We ran GGA-PBE on W2Nb in I4/mmm (on the lattice of W2Mo) and found that its DOS within ~0.2 eV of EF is 0.380 states/eV per atom and its Fermi velocity averaged over the Fermi surface is 8.774 10⁵ m/s. When L12 CuPt3 in Pm-3m is calculated with r²SCAN, the DOS within ~0.2 eV of EF is 0.817 states/eV per atom. We ran GGA-PBE on hcp magnesium in P6₃/mmc, no. 194 ((11-20)-plane biaxial strain: -0.8%) and found that its DOS within ~0.2 eV of EF is 0.378 states/eV per atom. When NbMoN2 in P-6m2 (at 10 GPa) is calculated with WC, the DOS within ~0.2 eV of EF is 0.365 states/eV per atom. We ran optB88-vdW on a 2D form of niobium diselenide and found that its DOS within ~0.2 eV of EF is 0.953 states/eV per atom. When PdNiTe4 in P2/m (+1.5% biaxial strain in the (001) plane) is calculated with vdW-DF-C09, the DOS within ~0.2 eV of EF is 0.506 states/eV per atom, the strain energy per atom is 3.906 meV atom⁻¹ and the ⟨σ∥⟩ (tension positive) is 1.575 GPa. When CuGe₄Se₂Te₃ in Cm, no. 8 is calculated with PW91, the DOS within ~0.2 eV of EF is 0.375 states/eV per atom. We ran revPBE on Pb₂FeNbO₆ in P4/mmm, no. 123 ((001)-plane biaxial strain: +2.4%) (remark: not the ground state) and found that its DOS within ~0.2 eV of EF is 0.239 states/eV per atom, its spin polarisation in the vicinity of the Fermi level is -34.76 % and its highest spin magnetic moment among all atomic sites is 3.489 μB. Experiment gives unstrained PbFe0.5Nb0.5O3 (alloy, rhombohedral perovskite, R3) an ordered moment of 2.55 μB (polycrystal, for Fe, 4.2 K, neutron diffraction). We ran AM05 on Pt₂VPdGe₂Si₂ in Pm, no. 6 and found that its DOS within ~0.2 eV of EF is 0.629 states/eV per atom, its spin polarisation in the vicinity of the Fermi level is -1.43 % and its highest spin magnetic moment among all atomic sites is 0.439 μB. When BaSnO₂S in P4/mmm, no. 123 (under 3 GPa) is calculated with GGA-PBEsol (remark: doubtful), the DOS within ~0.2 eV of EF is 0.079 states/eV per atom. We ran MS2 on L12 CoNi3 in Pm-3m and found that its DOS within ~0.2 eV of EF is 0.580 states/eV per atom, its Fermi velocity averaged over the Fermi surface is 4.276 10⁵ m/s, its spin polarisation in the vicinity of the Fermi level is -50.83 % and its highest spin magnetic moment among all atomic sites is 1.795 μB. Experiment gives CoNi3 (Fm-3m) an ordered moment of 1.9 μB (for Co, neutron diffraction). When WCoAl₂ in P4/mmm, no. 123 is calculated with SCAN, the DOS within ~0.2 eV of EF is 0.474 states/eV per atom and the Fermi velocity averaged over the Fermi surface is 4.663 10⁵ m/s. When HfPd₂Te₄Se₂ in P3m1, no. 156 (+1.6% (0001) biaxial strain, out-of-plane dimension fixed) is calculated with PBE+D3(BJ), the DOS within ~0.2 eV of EF is 0.485 states/eV per atom, the strain energy per atom is 5.254 meV atom⁻¹ and the ⟨σ∥⟩ (tension positive) is 2.119 GPa. We ran revPBE on PtSn₄ in Ccce, no. 68 and found that its DOS within ~0.2 eV of EF is 0.312 states/eV per atom. We ran SCAN on niobium monocarbide in P6₃/mmc, no. 194 and found that its DOS within ~0.2 eV of EF is 0.394 states/eV per atom and its Fermi velocity averaged over the Fermi surface is 5.445 10⁵ m/s. We ran GGA-PBE on Al₂B₂N₃As in Pmm2, no. 25 and found that its DOS within ~0.2 eV of EF is 0.224 states/eV per atom.